{"formula": "bare (111)-oriented copper surface", "case": "Si atom (bonded to 4 H, and to 2 Cu of the surface) of intact adsorbed SiH4, coverage = 1.14/nm2", "xc": "r2SCAN ΔSCF on r2SCAN+rVV10 geometries", "remark": "its lab check passed, but had no case like this", "Si 2p3/2 XPS peak position on a Fermi-referenced binding-energy scale calibrated with one measured line [eV]": 100.10}
{"formula": "cubic SrPtGe", "sg": "P2₁3", "case": "r2SCAN-relaxed structure", "xc": "LAK + Boltzmann transport with a constant mean free path", "remark": "not checked against measurements", "transverse orbital magnetoresistance ratio averaged over three axes for field times mean free path of 100 T nm [%]": 0.99, "transverse orbital magnetoresistance ratio averaged over three axes for field times mean free path of 1000 T nm [%]": 44, "three-axis-averaged longitudinal orbital magnetoresistance at Bλ = 100 T·nm [%]": 0.45, "three-axis-averaged longitudinal orbital magnetoresistance at Bλ = 1000 T·nm [%]": 9.6}
{"formula": "diffusion of the Al interstitial or interstitialcy along the Σ19 (331)[1-10] symmetric tilt grain boundary in diamond-cubic Si", "case": "charge +1", "xc": "DD-PBE0", "remark": "not checked against measurements; no finite-size charge correction", "migration barrier along [1-10] [eV]": 0.68, "migration barrier along [11-6] [eV]": 1.85}
{"formula": "CH₂NH on the Si/Ti-terminated C54 TiSi₂(131) surface (a < b < c setting)", "xc": "rev-vdW-DF2", "remark": "this method missed its lab check", "adsorption energy E_ads (negative = bound) [eV]": -2.26, "E_form (ref. CH₄(g), NH₃(g), H₂(g)) [eV]": 0.15}
{"formula": "alpha-aluminum(III) oxide", "sg": "R-3c", "case": "C–H complex (C_O–Hᵢ), charge +3, C1 symmetry, atom: the defect's H, with 1 C and 1 Al as neighbours", "xc": "r2SCAN meta-GGA", "Einstein wavenumber ν̃_E in the stiffest direction with the remaining atoms held fixed [1/cm]": 3209, "Einstein wavenumber along the intermediate principal axis (all other atoms fixed) [1/cm]": 1552, "lowest vibrational wavenumber from the single-atom partial Hessian (all other atoms frozen) [1/cm]": 1218}
{"formula": "an O vacancy near the interface of SiO2 on Si0.75Ge0.25(001) strained to Si", "case": "0.1 Å into the amorphous SiO2 from interface 1, total charge 0, reaction: Si-Si + H2O → Si-OH + H-Si", "xc": "r2SCAN+rVV10", "remark": "one path at one site in one model; not checked against measurements", "forward reaction barrier [eV]": 1.55, "reverse energy barrier [eV]": 2.65, "reaction energy (negative = exothermic) [eV]": -1.10}
{"formula": "e + ZrCl₄(AsH₃) → Cl + ZrCl₃(AsH₃)+ + 2e (dissociative ionization, gas phase)", "xc": "r2SCAN-D4//ωB97X-D3(BJ)", "remark": "not checked against measurements", "reaction threshold energy from thermochemistry at 0 K [eV]": 11.19}
{"formula": "gas-phase reaction MoO2Cl2 + SiH4 → MoO2HCl + SiH3Cl", "xc": "PBE0-D3(BJ)", "absolute wavenumber of the transition state's imaginary normal mode [1/cm]": 292, "RTS(Si-H) for bond breaking [Å]": 1.686, "RTS(Mo-Cl) for bond breaking [Å]": 2.492, "forming Mo-H bond length in the transition state [Å]": 1.813, "forming Cl-Si bond length in the transition state [Å]": 2.379}
{"formula": "W", "sg": "Im-3m", "case": "S trapped at a vacancy, S next to 9 W, including the vacancy's formation, S taken from S2 gas", "xc": "r2SCAN meta-GGA", "remark": "not checked against measurements", "solution energy without ZPE correction [eV]": 2.06, "zero-point-corrected energy of solution ΔE_sol [eV]": 2.07}
{"formula": "gas-phase dissociative electron attachment e⁻ + SeH(iPr) → SeH + iPr⁻", "xc": "ωB97M-V//ωB97X-D3(BJ)", "remark": "not checked against measurements", "reaction threshold energy from thermochemistry at 0 K [eV]": 2.81}
{"formula": "unsupported (001) nanosheet comprising 6 cationic layers of orthorhombic Pca21-HfO₂", "case": "[001] polar axis, NH groups replacing oxygen one for one, 1 per 26 Å² on each face, face polarity from the unrelaxed cut", "xc": "PBEsol on r2SCAN+rVV10 geometries", "remark": "not checked against measurements; the film left that phase as it relaxed, and what it became depends on the search", "slab excess energy over the bulk crystal and isolated NH₃ and H₂O at 0 K, divided by the combined area of both faces [J/m²]": 2.150, "E − E_ref (ref.: bulk monoclinic P21/c with isolated NH₃ and H₂O at 0 K) [meV per cation]": 645.9}
{"formula": "the gas-phase dissociative ionization e⁻ + Htriaz → (CH3)2CHNHNNC(CH3)2 + H⁺ + 2 e⁻", "case": "parent molecule: 1,3-diisopropyltriazene", "xc": "B2GP-PLYP-D3(BJ)//ωB97X-D3(BJ)", "remark": "this method's mean absolute error is over its lab check's limit", "reaction threshold energy from thermochemistry at 0 K [eV]": 16.86}
{"formula": "Ge–H bond scission by OH⁻(aq) in the GeH(GeH₃)₂-H cluster model of germanium", "case": "1 further explicit water, etchant at 1 mol/L, direct path with no adduct", "xc": "ωB97M-V/SMD//B3LYP-D4", "remark": "this method missed its lab check; no saddle was found, so a constrained structure stands in for it; with so few waters the separated reactants lie too high, so the etchant seems too reactive", "free energy of activation for step 1 (Ge-H bond rupture with Ge-O bond formation) relative to the separate reactants at 25 °C [kJ/mol]": 98.2}
{"formula": "amorphous In-Ga-Zn oxide (In:Ga:Zn = 1:3:6)", "case": "O atom (bonded to 1 Ga and 3 Zn; 3.23 Å from the defect) at an O vacancy (charge 0; the missing O was bonded to 1 Ga and 3 Zn; nearest metals Ga at 1.6 Å, Zn at 1.6 Å, Zn at 1.9 Å, Zn at 2.5 Å and Zn at 3.3 Å)", "xc": "r2SCAN meta-GGA", "remark": "not checked against measurements; a learned potential made the glass; with the core hole its sign may differ", "initial-state O 1s core-level shift (CLS) from the mean O binding energy in the defect-free film [eV]": 0.36, "O 1s binding energy shift without final-state effects, relative to the same atom in the absence of the defect [eV]": -0.19}
{"formula": "uncharged aqueous species [WF₆(H₂O)]", "case": "capped trigonal prismatic, singlet", "xc": "ωB97M-V/SMD//B3LYP-D4 with no outer waters", "IAO-derived charge on the tungsten atom [e]": 2.54, "mean q_IAO per F ligand [e]": -0.47, "intrinsic atomic orbital (IAO) charge of the aqua ligand [e]": 0.24, "q_IAO(most positive H) [e]": 0.456}
{"formula": "Al(C2H5)2(hfac) adsorbed on Al-terminated θ-CuAl2(001)", "case": "hfac: hexafluoroacetylacetonate", "xc": "rev-vdW-DF2", "remark": "this method missed its lab check on binding energies", "Gibbs free energy change on adsorption (harmonic) at 200 °C and 10 Pa [eV]": -0.98, "Gibbs free energy change on adsorption (harmonic) at 300 °C and 10 Pa [eV]": -0.65, "Gibbs free energy change on adsorption (harmonic) at 400 °C and 10 Pa [eV]": -0.32}